DFT results

Within r²SCAN, Dy2Pt2O7 (Fd-3m) (remark: 4f moments left out) is found to have a net moment of 0.0 μB/atom.
TmAl₂Ge₂ (P6₃/mmc) was studied in r²SCAN (remark: 4f moments left out), where its net moment equals 0.0 μB/atom.
Cs₃Y₂I₉ (C2/c) was studied in r²SCAN, where its net moment equals 0.0 μB/atom.
CaBi4O9 (P-3) was studied in r2SCAN+rVV10, where its net moment equals 0.0 μB/atom.
Within r²SCAN, Y2HfN2 (P63/mmc) is found to have a net moment of 0.0 μB/atom.
Within r²SCAN, HfNb₁₅V₁₅WO₈₀ (Pm) is found to have a net moment of 0.0 μB/atom.
Zn4Re2Te5O26 (P-3) was studied in HSEsol, where its net moment equals 0.0 μB/atom.
Ag₁₀Hg₃In₃ (P3̄m1) was studied in r²SCAN, where its net moment equals 0.0 μB/atom.
Within HSE, NaGeS2 (P-1) is found to have a net moment of 0.0 μB/atom.
Hf₃Pt₂B₄ (Immm) was studied in r²SCAN, where its net moment equals 0.0 μB/atom.
Within r²SCAN, TiTa₃Os₄Ir₄Zn₃Al (P4̄3m) is found to have a net moment of 0.0 μB/atom.
Within r²SCAN, ZnTiRuO₆ (Cmmm) is found to have a net moment of 0.0 μB/atom.
SbTeF₇ (P1) was studied in r2SCAN+rVV10, where its net moment equals 0.0 μB/atom.
Within r2SCAN+rVV10, HgMoTe2 (P63/mmc) is found to have a net moment of 0.0 μB/atom.
Within vdW-DF3-opt2, InSbO₃ (R3̄) is found to have a net moment of 0.0 μB/atom.
NaNbTeO₆ (R3) was studied in r²SCAN, where its net moment equals 0.0 μB/atom.
Ni₇In₄Sn₃ (P6/m) was studied in r²SCAN, where its net moment equals 0.0 μB/atom.
ordered Sc₂Te₀.₅S₂.₅ (C2) was studied in r2SCANh, where its net moment equals 0.0 μB/atom.
Within r²SCAN, MgNb₂O₆ (magnesium niobate) (P3) is found to have a net moment of 0.0 μB/atom.
Within r²SCAN, ScMnP (Cmcm) is found to have a net moment of 0.0 μB/atom.
TlSc₈Se₃S₉ (P3̄m1) was studied in r²SCAN, where its net moment equals 0.0 μB/atom.
BiP9 (P21/m) was studied in HSE, where its net moment equals 0.0 μB/atom.
Within HSE, Be₅Se₃F₁₀ (R3̄) is found to have a net moment of 0.0 μB/atom.
MgZr₃C₂N₂ (I4/mmm) was studied in r²SCAN, where its net moment equals 0.0 μB/atom.